Calculated properties

| compound | space group | system | method | remark | result |
|---|---|---|---|---|---|
| interstitial C near the interface of nitrided SiO2 on the polar faces of 4H-SiC | - | 2.2 Å into the amorphous SiO2 from interface 2, the C face, (000-1), of 4H-SiC against nitrided SiO2, bonded to 1 O + 1 Si at charge +2, bonded to 1 O + 2 Si at charge -2 | DFT-HSE06 | one site in one model; one charge is only metastable; includes a wider rearrangement of the stack; its rebonding leaves an atom further out short of a bond; the defect moves or rebonds away from this site; not converged with the cell's size; this method missed its lab check; includes rebonding | 1D configuration coordinate offset ΔQ, charge states 0/-2 9.7 amu^½ Å |
| C | Fd-3m | S on C's site next to interstitial H, net spin 0 μB at charge +1 and 1 μB at charge 0 | DD-r2SCAN | - | mass-weighted lattice relaxation ΔQ between the +1 and 0 charge states 1.00 amu^½ Å; ΔR_max between charge states +1 and 0 0.12 Å |
| MgO | Fm-3m | B on Mg's site, net spin 0 μB at charge +1 and 1 μB at charge 0 | HISS | - | mass-weighted lattice relaxation ΔQ between the +1 and 0 charge states 1.52 amu^½ Å; ΔR_max between charge states +1 and 0 0.22 Å |
| wurtzite ZnO | P63mc | substitutional Sn on the Zn site next to an interstitial H atom, N↑ − N↓ equivalent to 0 μB at q = +3 and 1 μB at q = +2, higher-lying local minimum at q = +3 | DD-r2SCAN | one charge is never the lowest (negative U); the pair isn't bound at some charges | mass-weighted lattice relaxation ΔQ between the +3 and +2 charge states 6.63 amu^½ Å; ΔR_max between charge states +3 and +2 1.41 Å |
| ordered Hf0.5Zr0.5O2 | Pc | substitutional F on the O site, O position, neighbour shell 1 Hf + 2 Zr averaging 2.11 Å, spin moment 1 μB at q = 0, 0 μB at q = -1 | DFT-r2SCAN | one charge would lose its carrier to a band | mass-weighted lattice relaxation ΔQ between the 0 and -1 charge states 4.61 amu^½ Å; ΔR_max between charge states 0 and -1 0.51 Å |
| bixbyite In2O3 | - | substitutional Os on the In site, In site surrounded by 6 O atoms averaging 2.18 Å away, m_tot(q = +3) = 2 μB, m_tot(q = +2) = 3 μB, q = +3 not in its ground-state configuration | DFT-r2SCAN | one charge would lose its carrier to a band | mass-weighted lattice relaxation ΔQ between the +3 and +2 charge states 1.59 amu^½ Å; ΔR_max between charge states +3 and +2 0.11 Å |
| wurtzite AlN | P63mc | substitutional Zn on the Al site next to a N monovacancy, spin-polarized, total moment 0 μB at charge state 0 and 1 μB at charge state -1 | DFT-r2SCAN | - | mass-weighted lattice relaxation ΔQ between the 0 and -1 charge states 1.85 amu^½ Å; ΔR_max between charge states 0 and -1 0.15 Å |
| sinoite (Si2N2O) | - | O antisite on the N site, spin-polarized, total moment 1 μB at charge state -2 and 0 μB at charge state -3 | DFT-r2SCAN | one charge is never the lowest (negative U) | mass-weighted lattice relaxation ΔQ between the -2 and -3 charge states 4.92 amu^½ Å; ΔR_max between charge states -2 and -3 0.72 Å |
| ZrSiO4 | I41/amd | F on O's site, net spin 1 μB at charge 0 and 0 μB at charge -1, in a metastable form at charge 0 | DD-r2SCAN | one charge is never the lowest (negative U) | mass-weighted lattice relaxation ΔQ between the 0 and -1 charge states 2.26 amu^½ Å; ΔR_max between charge states 0 and -1 0.19 Å |
| zinc-blende Si0.5Ge0.5 | - | substitutional C on the Si site next to an interstitial H atom, chemically ordered alloy, total spin moment of 1 μ_B in the 0 charge state and 0 μ_B in the -1 charge state, with the -1 state in a metastable geometry | DFT-r2SCAN | the same atoms are lower as another defect | mass-weighted lattice relaxation ΔQ between the 0 and -1 charge states 2.50 amu^½ Å; ΔR_max between charge states 0 and -1 0.23 Å |
| InGaZnO4 | P2/m | substitutional Al on the Ga site next to a Ga monovacancy, ordered cation arrangement, net magnetization 1 μB (q = 0), 0 μB (q = -1) | DFT-HSE06 | one charge is never the lowest (negative U) | mass-weighted lattice relaxation ΔQ between the 0 and -1 charge states 4.48 amu^½ Å; ΔR_max between charge states 0 and -1 0.37 Å |
| near-interfacial H_i defect in an a-La2O3/a-SiO2 stack | - | host a-SiO2, depth from interface 2: 3.5 Å, bonded neighbors: 1 O at q = +1, 1 Si at q = -1 | DFT-HSE06 | one site in one model; one charge is only metastable; includes a wider rearrangement of the stack; this method missed its lab check; includes rebonding | 1D configuration coordinate offset ΔQ, charge states +1/0 21.0 amu^½ Å |
| P on Si's site near the interface of SiO2 on Si0.75Ge0.25(001) strained to Si | - | distance to interface 1 = 1.1 Å, in a-SiO2, O coordination number 4 | DFT-HSE06 | one site in one model; one charge is only metastable; this method missed its lab check; includes rebonding | 1D configuration coordinate offset ΔQ, charge states +1/-1 13.3 amu^½ Å |
| diamond cubic Si | Fd-3m | Te at a substitutional site next to Te at a substitutional site, spin-polarized, total moment 0 μB at charge state +2 and 1 μB at charge state +1 | DFT-HSE06 | it has rearranged away from the named sites | mass-weighted lattice relaxation ΔQ between the +2 and +1 charge states 1.04 amu^½ Å; ΔR_max between charge states +2 and +1 0.08 Å |
| oxygen vacancy (V_O) close to the interface between amorphous HfO2 and amorphous Al2O3 | - | distance to interface 1 = 1.9 Å, in a-Al2O3, Al coordination number 3 | DFT-HSE06 | one site in one model; not converged with the cell's size; a lower structure may be missing; this method missed its lab check; includes rebonding | 1D configuration coordinate offset ΔQ, charge states +2/0 13.7 amu^½ Å |
| interstitial H near the interface of Hf0.5Zr0.5O2/SiO2 on Si(001) | - | 1.7 Å into the amorphous SiO2 from interface 2, the first interface of SiO2 with Hf0.5Zr0.5O2, bonded to 1 O at charge +1, bonded to 2 Hf at charge -1 | DFT-HSE06 | one site in one model; one charge is only metastable; its depth differs with its charge; this method missed its lab check; includes rebonding | 1D configuration coordinate offset ΔQ, charge states 0/-1 8.8 amu^½ Å |
| monoclinic ZrO2 | P21/c | substitutional C on the O site, O site surrounded by 3 Zr atoms averaging 2.09 Å away, m_tot(q = +1) = 1 μB, m_tot(q = 0) = 0 μB, q = 0 not in its ground-state configuration | DFT-r2SCAN | one charge is never the lowest (negative U) | mass-weighted lattice relaxation ΔQ between the +1 and 0 charge states 1.87 amu^½ Å; ΔR_max between charge states +1 and 0 0.11 Å |
| an O vacancy near the interface of amorphous SiO2 on β-Ga2O3(010) | - | 0.9 Å into the β-Ga2O3 from interface 1, at a site bonded to 3 Ga | DFT-HSE06 | one site in one model; this method missed its lab check; includes rebonding | 1D configuration coordinate offset ΔQ, charge states +2/0 15.7 amu^½ Å |
| zinc-blende AlAs | F-43m | vacancy of As, net spin 1 μB at charge +2 and 0 μB at charge +1 | DFT-r2SCAN | one charge is never the lowest (negative U) | mass-weighted lattice relaxation ΔQ between the +2 and +1 charge states 4.24 amu^½ Å; ΔR_max between charge states +2 and +1 0.35 Å |
| O vacancy near the interface of amorphous SiO2 on monolayer MoS2 | - | distance to interface 1 = 2.7 Å, in a-SiO2, Si coordination number 2 | HSE06+D3(BJ) | one site in one model; one charge is only metastable; this method missed its lab check; includes rebonding | 1D configuration coordinate offset ΔQ, charge states +1/0 20.2 amu^½ Å |
| anatase TiO2 | I41/amd | substitutional vanadium on the Ti site, spin-polarized, total moment 1 μB at charge state +2 and 0 μB at charge state +1 | DFT-r2SCAN | the same atoms are lower as another defect; one charge would lose its carrier to a band | mass-weighted lattice relaxation ΔQ between the +2 and +1 charge states 2.05 amu^½ Å; ΔR_max between charge states +2 and +1 0.15 Å |
| alpha-Al2O3 | R-3c | Ge on Al's site, net spin 1 μB at charge -2 and 0 μB at charge -3 | HISS | one charge is never the lowest (negative U) | mass-weighted lattice relaxation ΔQ between the -2 and -3 charge states 3.64 amu^½ Å; ΔR_max between charge states -2 and -3 0.62 Å |
| monoclinic HfO2 | P21/c | substitutional S on the O site next to an interstitial H atom, O site with 3 Hf ligands, mean bond length 2.08 Å, net spin moment 1 μB when the charge is +2 and 0 μB when it is +1 | DD-r2SCAN | it has rearranged away from the named sites; one charge is never the lowest (negative U) | mass-weighted lattice relaxation ΔQ between the +2 and +1 charge states 2.97 amu^½ Å; ΔR_max between charge states +2 and +1 0.29 Å |
| 4H-SiC | - | interstitial Ru atom, N↑ − N↓ equivalent to 1 μB at q = +1 and 0 μB at q = 0, higher-lying local minimum at q = +1 | HISS | one charge is never the lowest (negative U) | mass-weighted lattice relaxation ΔQ between the +1 and 0 charge states 1.07 amu^½ Å; ΔR_max between charge states +1 and 0 0.08 Å |